DFT results

With r²SCAN+U, we obtain for ordered W0.125Mo0.875O3 [#1] a compression modulus of 35 GPa.

With r2SCAN meta-GGA, we obtain for NiPd3O8 [#164] a compression modulus of 61 GPa.